Computed values

At the PET-MAD-S 1.6 (machine-learned potential) level, Zn<sub>4</sub>ScLa<sub>3</sub> (P4/mmm) shows a formation enthalpy of -0.32 eV per atom.

At the HSE06 level, the (100) surface of NbTaHf (I4mm) (8.4 Å film) shows a work function Φ of 3.31 eV.

According to r2SCAN, a neutral N vacancy (next to 3 Y and 3 Zr) in Y2Zr2N3 (P-1) (35-atom cell, from the pure elements) has a formation energy E<sub>f</sub> of 4.50 eV.

At the HSE06 level, the (11-20) surface of ordered Ga<sub>0.5</sub>Al<sub>0.5</sub>P<sub>0.75</sub>As<sub>0.25</sub> (P3m1) (7.8 Å film) shows a theoretical energy gap of 2.52 eV.

According to r²SCAN+D4, the (110) surface of YbAu2 (I4/mmm) (5.2 Å film) has a work function Φ of 3.32 eV.

At the PBEsol level, GaZn<sub>2</sub>Y (P6<sub>3</sub>/mmc) shows a lowest zone-center optical phonon frequency (negative if imaginary) of 85.05 cm⁻¹.

At the PBE0 level, BaSe2O5 (C2/c) shows a theoretical largest gap near E<sub>F</sub> of 5.112 eV and a theoretical ε(lowest unoccupied) − ε(highest occupied) of 5.112 eV.

At the PET-MAD-S 1.6 (machine-learned potential) level, As substituting for Sb (site 4 of 4) in InGa5Sb6 (R3) (1 in 24) shows a ΔE<sub>sub</sub> of -0.12 eV.